First-principles data

[LDA] BaLi2O4Ti (#121), +1.5% uniaxial strain along [001]: energy relative to the unstrained cell = 0.888 meV/atom, uniaxial stress, positive in tension = 1.600 GPa
[MACE-MPA-0 (machine-learned potential)] S3SbY4 (#65) (remark: without LO-TO splitting): top optical phonon = 271 cm-1